At the DFT-HSE06 level, the (010) surface of HgZn3STe3 (Amm2) (17.0 Å film) shows a nearest-neighbor distance averaged over all atoms of 2.522 Å, a film thickness measured between the outermost atomic centers of 17.51 Å and a minimum interatomic distance of 2.339 Å.
According to r2SCAN+rVV10, a (110) slab of WMo2Cr (P4/mmm) (6.5 Å film) has an average DOS within approximately ±0.2 eV of the Fermi level of 0.875 states/eV per atom.
According to DFT-PBEsol, neutral interstitial hydrogen in V6IrAl (Pm-3) (32-atom cell, from the pure elements) has a formation energy E_f of -0.2 eV.
At the DFT-r2SCAN level, a neutral gold-on-scandium antisite defect in ScPdAuAg (I-4m2) (32-atom cell) shows an average nearest-neighbor outward relaxation at the defect site of 0.007 Å and a maximum atomic displacement in the host lattice of 0.053 Å.
At the vdW-DF-C09 level, CoPt4Cu5 (P-1) shows a net magnetic moment μ of 0.3 μB per atom.
According to mBEEF, the neutral copper vacancy (site 3 of 3) in Ca2Cu4GaSi3 (P-4m2) (30-atom cell) has an average DOS within approximately ±0.4 eV of the Fermi level of 0.377 states/eV per atom.
According to PBEsol+DMFT, I substituting for S (site 2 of 3) in V5S8 (C2/m) (1 in 16) has a largest screened d-shell local moment in the paramagnetic phase of 2.190 μB and a max. instantaneous d moment of 2.553 μB.
At the HISS level, a neutral B vacancy in Fe2PdAl2B2 (Cmmm) (35-atom cell) (remark: doubtful) shows a total spin moment per cell of 18.97 μB.